Simulation summary

Task: estimate the DFT (r2SCAN) result for Ag migration by the interstitial mechanism in MoSi2 [I4/mmm] (remark: not checked against measurements; may not be converged with the cell's size).
Answer: formation energy of the highest transition state for Ag migration, referenced to bulk Ag 9.22 eV

Task: estimate the DFT (r2SCAN) result for O-site N in amorphous In-Zn mixed oxide ([In]:[Zn] = 2:1) (site: O, original coordination: 3 In (2.09, 2.09, 2.12 Å), Fermi level: CBM, reference states: ½N2 and ½O2) (remark: a learned potential made the glass; not checked against measurements, and a related check on crystals missed; one site in one model).
Answer: E_form, charge state +1 4.48 eV

Task: estimate the optB88-vdW//rev-vdW-DF2 result for a layer of SiH3 adsorbed on the silicon-terminated (210) face of HfSi (indexed with b < c < a) (in-plane cell area 1.07 nm²) (remark: not checked against measurements).
Answer: mean reaction energy per adsorbate for forming the adlayer from SiH4(g) and H2(g), at 6.5 nm⁻² -0.60 eV and mean reaction energy per adsorbate for forming the adlayer from SiH4(g) and H2(g), at 8.4 nm⁻² -0.28 eV

Q: What does HISS give for Cl at an interstitial site in amorphous In-Ga oxide (In:Ga = 2:1 at. ratio) (at a site where it rests at charge -1 as a chloride ion, with Cl bonded to Ga at 2.51 Å, Fermi level at the conduction band minimum, against ½Cl2) (remark: a learned potential made the glass; not checked against measurements; one site in one model)?
A: The E_form, charge state -1 is -0.65 eV.